When near-interface V_N, Si$_{3}$N$_{4}$ on the polar faces of Al$_{0.25}$Ga$_{0.75}$N (N-face (000-1) Al$_{0.25}$Ga$_{0.75}$N/a-Si$_{3}$N$_{4}$ interface 2, site 5.3 Å into the Si$_{3}$N$_{4}$, bonded to 3 Si) is calculated with HISS (remark: one site in one model; a metastable level in HSE06; includes a wider rearrangement of the stack; not converged with the cell's size; the same calculation in HSE06 missed its lab check), the E$_{t}$ − E$_{v}$ (+3/+2), Al$_{0.25}$Ga$_{0.75}$N is 2.45 eV.
When an O vacancy near the interface of Al2O3 on Al0.25Ga0.75N(0001) (4.7 Å into the amorphous Al2O3 from interface 2, the N face, (000-1), of Al0.25Ga0.75N against Al2O3, at a site bonded to 3 Al) is calculated with DFT-r2SCAN (remark: one site in one model; a lower structure may be missing; the same calculation in HSE06 missed its lab check), the E$_{t}$ − E$_{v}$ (+2/+1), Al$_{0.25}$Ga$_{0.75}$N is 2.09 eV.
We ran TASK on a N3≡Ga• dangling bond near the SiO$_{2}$/Al$_{0.25}$Ga$_{0.75}$N polar-face interfaces (site in Al$_{0.25}$Ga$_{0.75}$N, distance to interface 1 = 0.5 Å, Al$_{0.25}$Ga$_{0.75}$N(0001) metal face next to SiO$_{2}$) (remark: one site in one model; the same calculation in HSE06 failed its lab check on Si and SiC) and found that its E$_{t}$ − E$_{v}$ (+1/0), Al$_{0.25}$Ga$_{0.75}$N is 2.41 eV and its E$_{t}$ − E$_{v}$ (0/-1), Al$_{0.25}$Ga$_{0.75}$N is 3.40 eV.